Calculated properties

With r²SCAN+U, we obtain for Gd2Ge2WSiO12 (C2, no. 5) a formation energy per atom of -2.73 eV/atom. Calculations on CaMg3I8 (P-3m1) with r²SCAN+rVV10 yield a formation energy per atom of -1.37 eV/atom. With PBE, we obtain for ScNbN2 (P6_3/mmc, no. 194) a formation energy per atom of -1.64 eV/atom. Calculations on Hg2As3Cl (C2/c, no. 15) with r²SCAN+rVV10 yield a formation energy per atom of -0.28 eV/atom. With r²SCAN+rVV10, we obtain for CrBrCl2 (C2/m, no. 12) a formation energy per atom of -1.42 eV/atom. With r²SCAN+rVV10, we obtain for W7Co4B7Te2 (Cm, no. 8) a formation energy per atom of -0.18 eV/atom. With r²SCAN, we obtain for LiCr2F6 (P1, no. 1) a formation energy per atom of -2.97 eV/atom. With r²SCAN, we obtain for CaCo2Ni3P3 (Cmcm, no. 63) (treated as non-magnetic) a formation energy per atom of -0.73 eV/atom. Calculations on BaCe2ZnS5 (I4/mcm, no. 140) with r²SCAN yield a formation energy per atom of -2.12 eV/atom. With r²SCAN+rVV10, we obtain for Rb4AsTe4 (P3, no. 143) a formation energy per atom of -0.85 eV/atom. With r²SCAN, we obtain for BaAu (Fm-3m, no. 225) a formation energy per atom of -0.76 eV/atom. With r²SCAN+U, we obtain for LiCuFe2O4 (Pm, no. 6) a formation energy per atom of -1.54 eV/atom. With PBE, we obtain for BeIn2Te4 (I-42m, no. 121) a formation energy per atom of -0.24 eV/atom. Calculations on Ba2SrWO6 (C2/m) with r²SCAN yield a formation energy per atom of -3.00 eV/atom. When NiS (P63/mmc) is measured, the formation enthalpy is -92.8 kJ/mol (NiAs type, 298 K). With r²SCAN, we obtain for α-nickel monosulfide a formation energy per atom of -0.49 eV/atom. In experiments on CdSO4 (Pmn21), the formation enthalpy is -933.4 kJ/mol (single crystal, 298 K). Calculations on cadmium sulphate (CdSO4) (Cmcm, no. 63) with r²SCANh yield a formation energy per atom of -1.55 eV/atom.